LaSr$_2$NaTe$_4$ in P2/m, monoclinic was studied in PBEsol, where its directional harmonic mean hole mass ⟨1/m$_h$*⟩⁻¹ equals 0.457 m_0, its G$_{VRH}$ equals 20.06 GPa, its aggregate Young's modulus Y (VRH) equals 50.64 GPa, its isotropic Poisson ratio (VRH) equals 0.262 and its polycrystalline longitudinal elastic wave velocity v$_l$ equals 3.498 km/s.

InLuS$_2$ in P6$_3$/mmc, hexagonal was studied in r²SCAN, where its directional harmonic mean hole mass ⟨1/m$_h$*⟩⁻¹ equals 0.309 m_0.

Within mBEEF, Li3YAs2 in P-3m1 is found to have a directional harmonic mean hole mass ⟨1/m$_h$*⟩⁻¹ of 0.285 m_0.

Within PBEsol, AlPS$_4$ in I-4, tetragonal is found to have a directional harmonic mean hole mass ⟨1/m$_h$*⟩⁻¹ of 0.888 m_0, a G$_{VRH}$ of 16.39 GPa, an aggregate Young's modulus Y (VRH) of 40.19 GPa, a C11 of 45.98 GPa and a C12 of 1.11 GPa.

Cs2K2Sb2Zn in R-3m was studied in r²SCAN, where its directional harmonic mean hole mass ⟨1/m$_h$*⟩⁻¹ equals 1.537 m_0.

AlAuS$_2$ in Pccm, orthorhombic was studied in vdW-DF3-opt1, where its directional harmonic mean hole mass ⟨1/m$_h$*⟩⁻¹ equals 0.301 m_0.

IrYH$_6$ in R-3m, rhombohedral was studied in revTPSS, where its directional harmonic mean hole mass ⟨1/m$_h$*⟩⁻¹ equals 0.309 m_0.

Li2MgPbSe4 in I-4 was studied in HLE17, where its directional harmonic mean hole mass ⟨1/m$_h$*⟩⁻¹ equals 0.850 m_0.

CuLi$_4$KO$_2$Se in P4/mmm, tetragonal was studied in PBEsol, where its directional harmonic mean hole mass ⟨1/m$_h$*⟩⁻¹ equals 0.595 m_0, its G$_{VRH}$ equals 19.87 GPa, its aggregate Young's modulus Y (VRH) equals 52.01 GPa, its C11 equals 61.18 GPa and its C12 equals 47.71 GPa.

KHSe in I4mm, tetragonal was studied in TM, where its directional harmonic mean hole mass ⟨1/m$_h$*⟩⁻¹ equals 0.957 m_0.

Ta$_2$BaK$_2$O$_7$ in I4/mmm, tetragonal was studied in r²SCAN, where its directional harmonic mean hole mass ⟨1/m$_h$*⟩⁻¹ equals 1.709 m_0.

Within PBEsol, YScLi$_2$Se$_4$ in P2/m, monoclinic is found to have a directional harmonic mean hole mass ⟨1/m$_h$*⟩⁻¹ of 0.537 m_0, a G$_{VRH}$ of 30.47 GPa, an aggregate Young's modulus Y (VRH) of 75.38 GPa, an isotropic Poisson ratio (VRH) of 0.237 and a polycrystalline longitudinal elastic wave velocity v$_l$ of 4.398 km/s.

ordered In$_{0.2}$Ga$_{0.4}$Al$_{0.4}$N in R3m, rhombohedral was studied in PBEsol, where its directional harmonic mean hole mass ⟨1/m$_h$*⟩⁻¹ equals 0.606 m_0, its G$_{VRH}$ equals 91.86 GPa, its aggregate Young's modulus Y (VRH) equals 235.2 GPa, its C11 equals 324.1 GPa and its C12 equals 109.6 GPa.

Pb$_2$BaO$_3$ in Immm, orthorhombic was studied in LDA, where its directional harmonic mean hole mass ⟨1/m$_h$*⟩⁻¹ equals 0.333 m_0.

GaRbPH in P3m1, trigonal was studied in PBEsol+D3(BJ)+SOC, where its directional harmonic mean hole mass ⟨1/m$_h$*⟩⁻¹ equals 0.804 m_0.

Within HISS+SOC, InBa$_2$AsO$_6$ in Fm-3m, cubic (remark: doubtful) is found to have a directional harmonic mean hole mass ⟨1/m$_h$*⟩⁻¹ of 1.280 m_0.

Within PBEsol+SOC, InLi$_2$NaP$_2$ in P-3m1, trigonal is found to have a directional harmonic mean hole mass ⟨1/m$_h$*⟩⁻¹ of 0.717 m_0.

MgSb2 in Pna21 was studied in r²SCAN+D3(BJ)-ATM, where its directional harmonic mean hole mass ⟨1/m$_h$*⟩⁻¹ equals 0.642 m_0.

Within r²SCAN, CdK$_4$As$_2$ in R-3m, rhombohedral (at 4 gigapascals) (remark: doubtful) is found to have a directional harmonic mean hole mass ⟨1/m$_h$*⟩⁻¹ of 2.135 m_0.

Within r²SCAN+rVV10, MnBaCs$_2$Br$_6$ in P-3m1, trigonal (remark: doubtful) is found to have a directional harmonic mean hole mass ⟨1/m$_h$*⟩⁻¹ of 2.174 m_0.

Al$_3$P$_2$As in C222, orthorhombic was studied in TASK, where its directional harmonic mean hole mass ⟨1/m$_h$*⟩⁻¹ equals 0.362 m_0.

ordered MgSe$_{0.5}$Te$_{0.5}$ in P4/mmm, tetragonal was studied in WC, where its directional harmonic mean hole mass ⟨1/m$_h$*⟩⁻¹ equals 0.314 m_0.

Al$_2$SrC$_2$ in P-3m1, trigonal was studied in AK13, where its directional harmonic mean hole mass ⟨1/m$_h$*⟩⁻¹ equals 0.516 m_0.

Within AM05, MgSiF$_6$ in R-3, rhombohedral (remark: doubtful) is found to have a directional harmonic mean hole mass ⟨1/m$_h$*⟩⁻¹ of 7.699 m_0.

Within rVV10, ScLiI$_4$ in P2/m, monoclinic (remark: doubtful) is found to have a directional harmonic mean hole mass ⟨1/m$_h$*⟩⁻¹ of 0.682 m_0.

ScGa$_3$O$_6$ in R-3, rhombohedral was studied in LDA, where its directional harmonic mean hole mass ⟨1/m$_h$*⟩⁻¹ equals 1.750 m_0.

LuScTa2O8 in P2 was studied in PBEsol (remark: doubtful), where its directional harmonic mean hole mass ⟨1/m$_h$*⟩⁻¹ equals 2.065 m_0.

Within WC, Mg4ZnCdS6 in C2/m is found to have a directional harmonic mean hole mass ⟨1/m$_h$*⟩⁻¹ of 0.878 m_0.

Within PBEsol, InSrP in P3m1, trigonal is found to have a directional harmonic mean hole mass ⟨1/m$_h$*⟩⁻¹ of 0.257 m_0, a G$_{VRH}$ of 25.89 GPa, an aggregate Young's modulus Y (VRH) of 64.50 GPa, a C11 of 85.93 GPa and a C12 of 23.31 GPa.

Ga$_2$Al$_2$CaO$_7$ in P-1, triclinic was studied in LDA (remark: doubtful), where its directional harmonic mean hole mass ⟨1/m$_h$*⟩⁻¹ equals 1.671 m_0.

O3-NaCoO2 in R-3m was studied in PBEsol+U, where its directional harmonic mean hole mass ⟨1/m$_h$*⟩⁻¹ equals 3.168 m_0.

Within rSCAN, BiSbOS$_2$ in P4/nmm, tetragonal is found to have a directional harmonic mean hole mass ⟨1/m$_h$*⟩⁻¹ of 0.051 m_0.